When amorphous Si39Te54Se7 is calculated with r2SCAN+rVV10 (remark: a learned potential made the glass), the mass density (ρ) is 4.071 g cm⁻³, the E is 18.3 GPa, the average atomic coordination is 2.78, the average bond length is 2.491 Å and the E<sub>form</sub> is -0.0167 eV/atom. We ran r2SCAN with HSE06's shift on Si<sub>0.89</sub>Al<sub>0.11</sub>O<sub>1.694</sub>N<sub>0.168</sub> glass (remark: a learned potential made the glass) and found that its theoretical optical gap E<sub>opt</sub> from Tauc extrapolation is 6.40 eV and its n at 633 nm is 1.528. We ran r2SCAN+rVV10 on amorphous Y55Hf45 oxide (remark: a learned potential made the glass) and found that its mass density (ρ) is 7.131 g cm⁻³, its E is 128 GPa, its average cation coordination number is 6.37, its average bond length is 2.211 Å and its E<sub>form</sub> is -3.81 eV/atom. When ZrO<sub>2</sub>–HfO<sub>2</sub> glass (89 mol% ZrO<sub>2</sub>, 11 mol% HfO<sub>2</sub>) is calculated with r2SCAN with HSE06's shift (remark: a learned potential made the glass), the theoretical optical gap E<sub>opt</sub> from Tauc extrapolation is 5.02 eV and the n at 633 nm is 2.196. We ran r2SCAN+rVV10 on amorphous Hf45Zr28Si17Y10 oxide (remark: a learned potential made the glass) and found that its mass density (ρ) is 6.722 g cm⁻³, its E is 129 GPa, its average cation coordination number is 6.03, its average bond length is 2.083 Å and its E<sub>form</sub> is -3.58 eV/atom. When (Al<sub>2</sub>O<sub>3</sub>)<sub>0.37</sub>(TiO<sub>2</sub>)<sub>0.63</sub> glass is calculated with r2SCAN with HSE06's shift (remark: a learned potential made the glass), the theoretical optical gap E<sub>opt</sub> from Tauc extrapolation is 4.23 eV and the n at 633 nm is 2.043. We ran r2SCAN+rVV10 on amorphous Si86B14 oxide (remark: a learned potential made the glass) and found that its mass density (ρ) is 2.174 g cm⁻³, its E is 59.0 GPa, its average cation coordination number is 3.86, its average bond length is 1.594 Å and its E<sub>form</sub> is -2.92 eV/atom. When (Al<sub>2</sub>O<sub>3</sub>)<sub>0.724</sub>(ZrO<sub>2</sub>)<sub>0.276</sub> glass is calculated with r2SCAN meta-GGA (remark: a learned potential made the glass), the static dielectric constant ε<sub>0</sub> is 10.3. When glassy Co<sub>56</sub>Zr<sub>11</sub>Ge<sub>14</sub>P<sub>19</sub> (at.%) is calculated with r2SCAN meta-GGA (remark: a learned potential made the glass), the mass density (ρ) is 7.744 g cm⁻³, the average atomic coordination is 11.2, the average bond length is 2.584 Å and the E<sub>form</sub> is -0.323 eV/atom. When As<sub>42</sub>Te<sub>58</sub> glass (at.%) is calculated with a learned potential, the mass density (ρ) is 5.435 g cm⁻³, the number density of atoms is 31.03 atoms/nm³ and the average coordination number Z is 2.59. We ran r2SCAN with HSE06's shift on Ge<sub>27</sub>Sb<sub>22</sub>Te<sub>9</sub>Se<sub>42</sub> glass (at.%) (remark: a learned potential made the glass) and found that its n at 1550 nm is 3.924. We ran r2SCAN+rVV10 on Ge<sub>13</sub>Sb<sub>57</sub>Te<sub>30</sub> glass (at.%) (remark: a learned potential made the glass) and found that its mass density (ρ) is 5.964 g cm⁻³, its E is 27.1 GPa, its average atomic coordination is 2.95, its average bond length is 2.836 Å and its E<sub>form</sub> is 0.0896 eV/atom. We ran r2SCAN+rVV10 on amorphous Si49Al32P19 oxide (remark: a learned potential made the glass) and found that its mass density (ρ) is 2.368 g cm⁻³, its E is 67.4 GPa, its average cation coordination number is 4.06, its average bond length is 1.649 Å and its E<sub>form</sub> is -2.90 eV/atom. When Al<sub>0.54</sub>Hf<sub>0.46</sub>O<sub>1.034</sub>N<sub>0.464</sub> glass is calculated with r2SCAN+rVV10 (remark: a learned potential made the glass), the mass density (ρ) is 6.672 g cm⁻³, the E is 163 GPa, the average cation coordination number is 5.06, the average bond length is 1.987 Å and the E<sub>form</sub> is -2.80 eV/atom. We ran r2SCAN meta-GGA on Ge<sub>27</sub>Sb<sub>19</sub>Se<sub>54</sub> glass (at.%) (remark: a learned potential made the glass) and found that its static dielectric constant ε<sub>0</sub> is 19.3. We ran r2SCAN meta-GGA on (ZrO<sub>2</sub>)<sub>0.691</sub>(La<sub>2</sub>O<sub>3</sub>)<sub>0.212</sub>(HfO<sub>2</sub>)<sub>0.097</sub> glass (remark: a learned potential made the glass) and found that its static dielectric constant ε<sub>0</sub> is 23.0. When Hf<sub>0.91</sub>La<sub>0.09</sub>O<sub>0.782</sub>N<sub>0.782</sub> glass is calculated with r2SCAN with HSE06's shift (remark: a learned potential made the glass), the theoretical optical gap E<sub>opt</sub> from Tauc extrapolation is 3.13 eV and the n at 633 nm is 2.489. When (In<sub>2</sub>O<sub>3</sub>)<sub>0.527</sub>(SnO<sub>2</sub>)<sub>0.473</sub> glass is calculated with r2SCAN+rVV10 (remark: a learned potential made the glass), the mass density (ρ) is 6.678 g cm⁻³, the E is 112 GPa, the average cation coordination number is 5.69, the average bond length is 2.129 Å and the E<sub>form</sub> is -1.76 eV/atom. We ran r2SCAN with HSE06's shift on (ZnO)<sub>0.825</sub>(WO<sub>3</sub>)<sub>0.144</sub>(In<sub>2</sub>O<sub>3</sub>)<sub>0.031</sub> glass (remark: a learned potential made the glass) and found that its n at 633 nm is 2.063. When (Al<sub>2</sub>O<sub>3</sub>)<sub>0.488</sub>(MgO)<sub>0.272</sub>(B<sub>2</sub>O<sub>3</sub>)<sub>0.112</sub>(SiO<sub>2</sub>)<sub>0.128</sub> glass is calculated with r2SCAN with HSE06's shift (remark: a learned potential made the glass), the theoretical optical gap E<sub>opt</sub> from Tauc extrapolation is 5.65 eV and the n at 633 nm is 1.626. We ran r2SCAN+rVV10 on Ge<sub>30</sub>Si<sub>12</sub>As<sub>28</sub>Se<sub>30</sub> glass (at.%) (remark: a learned potential made the glass) and found that its mass density (ρ) is 4.504 g cm⁻³, its E is 34.4 GPa, its average atomic coordination is 3.13, its average bond length is 2.443 Å and its E<sub>form</sub> is -0.0516 eV/atom. When (TiO<sub>2</sub>)<sub>0.5</sub>(ZrO<sub>2</sub>)<sub>0.3</sub>(HfO<sub>2</sub>)<sub>0.2</sub> glass is calculated with r2SCAN meta-GGA (remark: a learned potential made the glass), the static dielectric constant ε<sub>0</sub> is 25.3. We ran r2SCAN+rVV10 on Si<sub>10</sub>Se<sub>76</sub>S<sub>14</sub> glass (at.%) (remark: a learned potential made the glass) and found that its mass density (ρ) is 3.660 g cm⁻³, its E is 11.2 GPa, its average atomic coordination is 2.20, its average bond length is 2.295 Å and its E<sub>form</sub> is -0.0821 eV/atom. When (In<sub>2</sub>O<sub>3</sub>)<sub>0.527</sub>(MgO)<sub>0.244</sub>(WO<sub>3</sub>)<sub>0.229</sub> glass is calculated with r2SCAN with HSE06's shift (remark: a learned potential made the glass), the theoretical optical gap E<sub>opt</sub> from Tauc extrapolation is 3.25 eV and the n at 633 nm is 2.085. When amorphous Al39Si32Y29 oxide is calculated with a learned potential, the mass density (ρ) is 3.426 g cm⁻³, the number density of atoms is 76.37 atoms/nm³ and the average cation coordination number is 4.883. We ran a learned potential on Ge<sub>31</sub>Si<sub>5</sub>Te<sub>7.7</sub>Se<sub>56.3</sub> glass (at.%) and found that its mass density (ρ) is 4.170 g cm⁻³, its number density of atoms is 32.11 atoms/nm³ and its average coordination number Z is 2.727. When amorphous Si73C27 at 2.199 g/cm³ is calculated with r2SCAN meta-GGA (remark: a learned potential made the glass), the static dielectric constant ε<sub>0</sub> is 14.0. We ran r2SCAN+rVV10 on Si<sub>78</sub>O<sub>10</sub>H<sub>12</sub> glass (at.%, mass density 2.380 g cm⁻³) (remark: a learned potential made the glass) and found that its E is 103 GPa, its average bond length is 2.248 Å, its E<sub>form</sub> is -0.181 eV/atom and its mean normal stress (positive in compression) is 3.5 GPa. We ran r2SCAN+rVV10 on (ZrO<sub>2</sub>)<sub>0.693</sub>(Ta<sub>2</sub>O<sub>5</sub>)<sub>0.307</sub> glass (remark: a learned potential made the glass) and found that its mass density (ρ) is 6.706 g cm⁻³, its E is 110 GPa, its average cation coordination number is 6.12, its average bond length is 2.062 Å and its E<sub>form</sub> is -3.34 eV/atom. When Ge<sub>18</sub>As<sub>15</sub>Te<sub>44.9</sub>Se<sub>22.1</sub> glass (at.%) is calculated with HSE06 hybrid DFT (remark: a learned potential made the glass), the theoretical gap without tail states is 1.52 eV. We ran r2SCAN with HSE06's shift on (In<sub>2</sub>O<sub>3</sub>)<sub>0.389</sub>(HfO<sub>2</sub>)<sub>0.389</sub>(ZnO)<sub>0.222</sub> glass (remark: a learned potential made the glass) and found that its n at 633 nm is 2.071. When amorphous Fe64Ni18B10Ta8 is calculated with r2SCAN meta-GGA (remark: a learned potential made the glass), the mass density (ρ) is 8.867 g cm⁻³, the average atomic coordination is 12.3, the average bond length is 2.545 Å and the E<sub>form</sub> is 0.0590 eV/atom.